DFT results

* NbSSe in R3m, no. 160: optB88-vdW bulk modulus 48 GPa
* V2Se8I in I422, no. 97: PET-MAD-S 1.6 (machine-learned potential) bulk modulus 21 GPa
* NbVN2 in Pmm2, no. 25, +2.25% biaxial strain in the (001) plane: WC near-Fermi-level density of states (DOS, window half-width ≈ 0.2 eV) 0.128 states/eV per atom, strain energy Es 21.73 meV atom⁻¹, avg. in-plane stress (+ = tension) 15.68 GPa
* Na2O in P6_3/mmc, no. 194: r2SCAN formation energy per atom -1.21 eV per atom; vs lab value: Na2O (Fm-3m): formation enthalpy -415.9 kJ/mol (298 K)
* TiNbO4 in I-4m2, +3.6% biaxial strain in the (001) plane: PBE a-axis length 4.068 Å, c 9.338 Å, crystallographic density Dx 4.400 g/cm^3, average nearest-neighbour interatomic distance 1.999 Å, smallest first-neighbour distance of oxygen 1.993 Å, first-shell O bond distance (max.) 2.063 Å
* LiAuCl2 in R-3m, no. 166, on the lattice of LiAgCl2: PBE+D3 me* 0.35 mₑ
* Nb2W2As3P5 in Cm, no. 8, +2% uniaxial strain along [010], other dimensions held: PBEsol (remark: doubtful: the average over energy may be far from the value at the Fermi level itself, and can even change the other way) near-Fermi-level density of states (DOS, window half-width ≈ 0.4 eV) 0.305 states/eV per atom
* La3LuO4Cl4 in I4mm, no. 107: HSE06@PBE calculated energy gap 6.56 eV